First-principles data

C$_{28}$H$_{26}$N$_4$O$_8$ (No. 2)
functional: r²SCAN+rVV10 shifted to the HSE06 gap
static index of refraction (electronic only): 1.76
clamped-ion dielectric permittivity ε(∞): 3.09
n(589 nm): 1.80
zero-frequency electronic birefringence Δn(0): 0.397
Δn(589 nm): 0.446
ν$_d$: 25

CaFeTi(PO$_4$)$_3$ (No. 161)
functional: r²SCAN+U shifted to the HSE06 gap
static index of refraction (electronic only): 1.77
clamped-ion dielectric permittivity ε(∞): 3.14
n(589 nm): 1.81
zero-frequency electronic birefringence Δn(0): 0.019
Δn(589 nm): 0.016
ν$_d$: 24

Ag$_5$Bi$_2$O$_6$ (No. 162)
functional: r2SCAN
size of the O NMR quadrupolar coupling C$_Q$: 1.69 MHz
highest NQR transition frequency for O: 0.465 MHz

Rb$_3$Pm$_2$TmTe$_6$ (No. 12)
functional: r²SCAN+rVV10 shifted to the HSE06 gap
refractive index along c* at a wavelength of 589 nm: 2.58
refractive index at 589 nm for light polarized along b: 2.88
n$_a$(589 nm): 2.88

Rh2Ir3Pt2 (Cmmm)
functional: r2SCAN
optical absorption per unit volume of a small spherical particle in water between 400 and 700 nm: 7.0 μm²/μm³
optical absorption per unit volume of a small spherical particle in water between 700 and 1350 nm: 1.6 μm²/μm³

LaMn$_6$Ga$_2$Sn$_4$ (No. 191)
functional: r2SCAN
V/N: 19.1 Å3/atom

TmPdGe (No. 44)
functional: r2SCAN
G-modulus: 50.8 GPa
Young's modulus: 133 GPa
Poisson's ratio: 0.31
density ρ: 10.3 g/cm³
bulk modulus of elasticity: 112 GPa
Ranganathan–Ostoja-Starzewski anisotropy index: 0.25

ZrPd$_2$Ag (No. 59)
functional: r2SCAN
CIE L*: 76
CIE a*: -1
b* (CIELAB color): -2
CIELAB chroma C*: 2

Pt$_3$Ag$_2$ (No. 164)
functional: r2SCAN
optical absorption per unit volume of a small spherical particle in water between 400 and 700 nm: 19 μm²/μm³
optical absorption per unit volume of a small spherical particle in water between 700 and 1350 nm: 3.1 μm²/μm³

Cs$_2$TlYBr$_6$ (No. 14)
functional: r²SCAN+rVV10
electron effective mass m$_e$* along the b direction: 0.57 m₀
effective mass of electrons at an angle of 10° to the crystallographic a axis: 1.0 m₀
electron effective mass m$_e$* at 10° from the (001) normal: 2.1 m₀

Ba$_2$Cu (No. 139)
functional: r²SCAN+rVV10
EFG V$_{zz}$ (Ba): -1.11 ×10²¹ V/m²
asymmetry parameter of the electric field gradient at Ba: 0.00
size of the Ba NMR quadrupolar coupling C$_Q$: 6.32 MHz
highest NQR transition frequency for Ba: 3.16 MHz
EFG V$_{zz}$ (Cu): 0.99 ×10²¹ V/m²
asymmetry parameter of the electric field gradient at Cu: 0.00

ErPtGa (No. 62)
functional: r2SCAN
K$_0$: 129 GPa

Mg$_3$AgAl$_3$Ge$_2$ (No. 189)
functional: r2SCAN
DOS at the Fermi level: 0.29 per eV per atom

chalcopyrite ZnSiP$_2$
functional: r2SCAN
number of electrons in occupied 3d states per Zn atom: 10
occupied Zn 3d band center relative to the valence band maximum: -6.78 eV
number of electrons in occupied 3p states per Si atom: 2.4
number of electrons in occupied 3p states per P atom: 4.1
occupied P 3p band center relative to the valence band maximum: -3.16 eV

ordered Ba$_{0.5}$Sr$_{0.5}$Zn$_2$ (No. 71)
functional: r2SCAN
Drude plasma frequency: 4.34 eV
rms electron group velocity at E$_F$: 5.21 ×10⁵ m/s
bulk resistivity × electron mean free path: 15.6 ×10⁻¹⁶ Ω m²
lowest free-carrier plasma energy: 3.40 eV
Drude plasma energy (maximum over directions): 5.11 eV
product of resistivity and electron mean free path along the most favourable axis: 12.1 ×10⁻¹⁶ Ω m²

Bi2MoO6 (Pbca)
functional: r2SCAN
density ρ: 8.47 g/cm³
measured: Bi2MoO6 (koechlinite, Pca21): density 8.281 g/cm³ (X-ray density)

CsNp$_2$Se$_6$ (No. 12)
functional: r²SCAN+rVV10
Se–Se nearest-neighbor distance: 2.39 Å
distance between the nearest neptunium and selenium atoms: 2.90 Å
distance between the nearest cesium and selenium atoms: 3.59 Å

Ag$_3$AuIn$_3$O$_8$ (No. 2)
functional: r2SCAN
average electron effective mass: 3.10 m₀

MgRuP (No. 62)
functional: r2SCAN
average interband ε₂ between 800 and 2500 nm: 18

CsCrP$_2$OS$_6$ (No. 5)
functional: r²SCAN+rVV10
effective density of states for holes at T = 300 K: 7.8e+19 cm⁻³
energy separation to the next valence band of the same spin: 0.17 eV
energy spacing ΔE between the α- and β-spin valence-band tops: 0.13 eV

V$_2$Ni$_6$Cu (No. 136)
functional: r2SCAN
number of electrons in occupied 3d states per V atom: 4.0
normalized first moment of the occupied V 3d projected density of states about E$_F$: -2.46 eV
number of electrons in occupied 3d states per Ni atom: 8.8
normalized first moment of the occupied Ni 3d projected density of states about E$_F$: -2.18 eV
number of electrons in occupied 3d states per Cu atom: 9.7
normalized first moment of the occupied Cu 3d projected density of states about E$_F$: -3.54 eV

Ca5Rh (C2/m)
functional: r2SCAN
formation energy from the elements: -0.13 eV atom⁻¹

NiPdZnGa (F-43m)
functional: r2SCAN
reflectance dip wavelength: 570 nm
dip reflectance: 40 %

LaRu2Ga3 (Cmcm)
functional: r2SCAN
mean Bader charge on lanthanum atoms: 1.49 e
mean Bader charge on ruthenium atoms: -0.76 e
mean Bader charge on gallium atoms: 0.01 e